crystal & system & observed & functional & calculated energy gap [eV] \\
\hline
alpha-HgS & under biaxial strain of +2% in the (0001) plane & unstrained HgS (P3121): band gap 2.0 eV (red form) & DD-r²SCANH & 2.53 \\